DFT results

| Crystal | Symmetry | Case | Method | Remark | Result |
|---|---|---|---|---|---|
| Bi2O2Se | I4/mmm, tetragonal | Ga incorporated on the Bi sublattice, 1 in 10 | SCAN0 | - | calculated maximum bandgap in the neighbourhood of the Fermi energy 2.041 eV; calculated energy separation between the highest filled and lowest empty states 2.041 eV |
| (11-20) Y2NO surface | R-3m, rhombohedral | 10.2 Å film | SevenNet-0 (machine-learned potential) | - | surface formation energy 1.23 J m-2 |
| (100) FeNaF3 surface | Pnma, orthorhombic | 8.5 Å film | HSE | - | average distance from each atom to its closest neighbor 2.033 Å; height difference between the highest and lowest nuclei in the film 7.503 Å; shortest interatomic contact 1.898 Å |
| TiHf3S4Se4 | Cm, monoclinic | 2D sheet, 1 layer | HSE06+D3 | - | cleavage energy Ecl 0.24 J m-2 |
| InLiSe2 | I41/amd, tetragonal | Te incorporated on the Se sublattice, 1 in 16 | optPBE-vdW | doubtful: it includes the strain energy of another functional's geometry | substitutional energy 0.71 eV |
| YBr3 | - | neutral Br vacancy in a sheet, 32-atom cell | HSE | doubtful: the cell's symmetry or starting geometry may have kept it from a lower structure | calculated maximum bandgap in the neighbourhood of the Fermi energy 4.717 eV; maximum spin magnetic moment on a single atom 0.122 Bohr magnetons |
| Ti2WSiC4 | Pm, monoclinic | - | optB88-vdW | doubtful: it includes the strain energy of another functional's geometry | E_f -0.06 eV atom⁻¹ |
| Ge4STe3 | Cm | neutral Te vacancy (site 1 of 4), 32-atom cell | HSE | - | mean outward NN displacement Δr around the defect -0.349 Å; largest displacement magnitude among host-lattice atoms 1.820 Å |
| Mn2YB2 | I4/mmm, tetragonal | neutral Y-on-Mn antisite defect, 25-atom cell | HSE | - | D(E) averaged from about 0.4 eV below to about 0.4 eV above EF 0.317 states/eV per atom; spin polarisation of the electronic states near the Fermi level -5.34 %; total magnetization of the cell 24.43 Bohr magnetons; maximum spin magnetic moment on a single atom 3.174 Bohr magnetons |
| Cu2PtY3Cd3 | P-62m, hexagonal | - | r²SCAN | - | optical reflectance for 589 nm light 58.46 %; refractive index at 589 nm 2.257; k at 589 nm 3.336; refractive index at 193 nm 1.158; k at 193 nm 1.710 |
| α-V2O5 | Pmmn | Zr substituting for V, 1 in 8 | optB88-vdW | - | total magnetization of the cell 1 Bohr magnetons; maximum spin magnetic moment on a single atom 0.813 Bohr magnetons |
| MgCdZnSe3 | P3m1 | neutral Cd-on-Zn antisite (site 2 of 2), 48-atom cell | r²SCAN | - | calculated maximum bandgap in the neighbourhood of the Fermi energy 1.587 eV; calculated energy separation between the highest filled and lowest empty states 1.587 eV |
| SnGe4Si | Pm | In substituting for Sn (next to 3 Ge and 1 Si), 1 in 4 | GGA-PBEsol | - | substitutional energy 0.34 eV |
| Cu2HfSSe2 | P-1 | neutral S vacancy, 24-atom cell, from the pure elements | PET-OMat-S (machine-learned potential) | - | ΔEf 3.68 eV |
| (100) Ga5Ti2 surface | P4/mbm, tetragonal | 13.6 Å film | PBEsol+D3(BJ)+SOC | - | D(E) averaged from about 0.2 eV below to about 0.2 eV above EF 0.816 states/eV per atom |
| Al5GaP3As3 | Pmm2, orthorhombic | neutral Al vacancy (site 1 of 5), 24-atom cell, from the pure elements | r²SCAN | doubtful: it includes the strain energy of another functional's geometry | ΔEf 4.54 eV |